Q: What does AM05 give for LaPtPb$_{3}$ (I4mm)?
A: The formation energy from the elements is -0.3 eV atom⁻¹.

Q: What does DFT (r2SCAN) give for Be$_{2}$CdS$_{2}$Se (Cmc2$_{1}$)?
A: The lowest optical phonon frequency at Γ (imaginary shown as negative) is 64.81 1/cm, the orientationally averaged electronic relative permittivity ε$_{r}$,∞ is 5.613 and the orientationally averaged refractive index in the long-wavelength limit is 2.369.